Computed values

* TaMoW2 (space group Fm-3m): HSE06 hybrid DFT isotropic Poisson ratio (VRH) 0.311, longitudinal sound velocity vl (polycrystalline) 5.220 km/s, S-wave velocity of the polycrystalline material 2.733 km/s, Debye temperature from elastic constants 360.0 K
* InPS3 (space group C2/m): r2SCAN+D3(BJ) softest optical mode frequency at q = 0 (negative if unstable) -245.0 cm⁻¹
* ordered In0.5Ga0.25Al0.25Sb (space group I-42m): B1WC computed minimum direct energy gap 0.730 eV
* Mo5Al (space group Cmmm): DFT (PBEsol) density of states within about 0.2 eV of the Fermi energy 0.940 states/eV per atom, Hill shear modulus 84.68 GPa, VRH Young's modulus 227.7 GPa, isotropic Poisson ratio (VRH) 0.344, longitudinal sound velocity vl (polycrystalline) 6.210 km/s, S-wave velocity of the polycrystalline material 3.025 km/s
* Cr2Te3Se (space group P21): r2SCAN meta-GGA density of states within about 0.4 eV of the Fermi energy 0.479 states/eV per atom, spin polarisation near the Fermi level 52.00 %, highest Γ-point phonon frequency of the simulation cell 227.7 cm⁻¹, largest local magnetic moment (spin contribution) 3.418 Bohr magnetons, E_mix (ref. CrSe2 and CrTe2, both Pa-3) 4.614 meV per atom
* ZnC2N2S2 (space group C2/m): DFT-LDA mh* (harmonic average over directions) 0.841 m0, Hill shear modulus 13.56 GPa, VRH Young's modulus 34.96 GPa, isotropic Poisson ratio (VRH) 0.289
* Al3As2Sb (space group Imm2): DFT (PBEsol) S-wave velocity of the polycrystalline material 3.000 km/s, Debye temperature from elastic constants 340.3 K
* BiSbTe3 (space group P2/m): optB88-vdW (remark: doubtful: the gap is so narrow that the bands may be crossed or inverted) computed minimum direct energy gap 0.019 eV
* La6Al2O (space group Fm-3m), ε_[110] = -0.75%, uniaxial: HISS density of states within about 0.2 eV of the Fermi energy 0.712 states/eV per atom, E(ε) − E(0) 0.352 meV per atom, uniaxial normal stress (compression negative) -0.538 GPa
* Na2ClI (space group I-42d): DFT (PBEsol) Hill shear modulus 1.78 GPa, VRH Young's modulus 5.11 GPa, elastic stiffness coefficient c11 16.46 GPa, elastic stiffness coefficient c12 13.94 GPa, elastic stiffness coefficient c13 13.59 GPa, elastic stiffness coefficient c33 13.07 GPa
* LaAgOSe (space group P4/nmm): MACE-MPA-0 (machine-learned potential) softest optical mode frequency at q = 0 (negative if unstable) 39.90 cm⁻¹
* BaAu2O2 (space group I41/amd): r2SCAN+D3(BJ)-ATM static εr 17
* LaAg2Si2 (space group Fmmm): DFT (PBEsol) density of states within about 0.4 eV of the Fermi energy 0.256 states/eV per atom
* ordered Mg0.25Cd0.25Zn0.5S (space group R3m): DFT (PBEsol) volume 21 Å3/atom
* Ca2SnO4 (space group Pbam): DFT (PBEsol) (remark: without LO-TO splitting) ω_max(Γ) 600 cm⁻¹
* ordered Cd0.25Zn0.75Te (space group Pmm2): HSE06 hybrid DFT computed minimum direct energy gap 1.980 eV
* Ti2Rh (space group I4/mmm): r2SCAN+D3(BJ)-ATM volume 15 Å3/atom
* MnMo4 (space group R-3m): AM05 (remark: not the ground state) magnetization M 0.2 μB/atom
* Zr3Mo (space group Imma): HSE06 hybrid DFT E_form 0.2 eV per atom
* FeRhCoSi (space group F-43m): MACE-MPA-0 (machine-learned potential) volume 12 Å3/atom
* ScZrCoZn (space group P4mm), sheared by +1.5% between the [001] and [100] axes: DFT-LDA density of states within about 0.2 eV of the Fermi energy 0.987 states/eV per atom, average Fermi velocity 2.558 10⁵ m/s, largest local magnetic moment (spin contribution) 0.000 Bohr magnetons
* ScV3O4Cl4 (space group Fmm2): r2SCAN+D3(BJ) E_form -2.5 eV per atom
* ordered GaP0.6Sb0.4 (space group R3m), ε_[11-20] = -0.8%, uniaxial: HISS computed minimum direct energy gap 0.768 eV, E(ε) − E(0) 0.739 meV per atom, uniaxial normal stress (compression negative) -1.236 GPa
* LaPdZn2Al (space group Imm2): HSE06 hybrid DFT softest optical mode frequency at q = 0 (negative if unstable) 74.23 cm⁻¹